First-principles data

Compound; Symmetry; System; Functional; Lowest optical phonon frequency at Γ (imaginary shown as negative) [cm⁻¹]
LaCo3Pd2; Cmmm; -3% uniaxial strain along [010]; MACE-MPA-0 (machine-learned potential); 77.47